Simulation summary

Cs2AgCuBr6 (I4/mmm), +1% biaxial strain parallel to (001) by vdW-DF-cx -> E(ε) − E(0) 1.244 meV atom⁻¹, average in-plane stress (tensile positive) 0.643 GPa
Nb5Ir7 (Pmm2), -1.2% uniaxial strain along [010] by CHGNet 0.3.0 (machine-learned potential) (remark: doubtful: it relaxed to a cell whose proportions differ from the given one's by over 8%) -> E(ε) − E(0) 0.572 meV atom⁻¹, uniaxial tensile stress (negative in compression) -0.926 GPa
A15 V3Ir (Pm-3n), +1.5% shear strain between [110] and [001] by r2SCAN -> E(ε) − E(0) 1.080 meV atom⁻¹, tangential stress 1.692 GPa
rhombohedral LaFeO3 (R-3c), +2% uniaxial strain along [11-20] by SevenNet-0 (machine-learned potential) (remark: doubtful: the cells may differ in a second way, such as a distortion that only some of them made, so their differences needn't come from the stated change) -> E(ε) − E(0) 3.690 meV atom⁻¹